Calculated properties

## orthorhombic La3SnSb2 (space group Immm, no. 71)
r2SCAN+rVV10 results
perceptual lightness L*: 64
CIELAB a* (+ red, − green): 2
color parameter b*: -2
colour coordinate C* (CIELAB): 3

## cubic BaMnGa3 (space group Pm-3m, no. 221)
r²SCAN results
perceptual lightness L*: 74
CIELAB a* (+ red, − green): -2
color parameter b*: -5
colour coordinate C* (CIELAB): 5

## W2Ru5ZnB2 (space group P4/mbm)
r²SCAN results
perceptual lightness L*: 78
CIELAB a* (+ red, − green): 0.00
color parameter b*: -1
colour coordinate C* (CIELAB): 1

## trigonal Ti3PO2 (space group P-3m1, no. 164)
r²SCAN results
perceptual lightness L*: 85
CIELAB a* (+ red, − green): 0.00
color parameter b*: 8
colour coordinate C* (CIELAB): 8